DFT results

## cubic silicon (Si) (Fd-3m), stretched along [100] with all other stress components relaxed to a constant 4 GPa hydrostatic pressure, stress and strain in excess of their hydrostatic values
DFT-r2SCAN results
true stress in tension at 1% strain: 1.41 GPa
true stress in tension at 2.5% strain: 3.60 GPa
true stress in tension at 5% strain: 7.38 GPa
true stress in tension at 7.5% strain: 11.3 GPa
true stress in tension at 10% strain: 15.3 GPa
true stress in tension at 12.5% strain: 19.2 GPa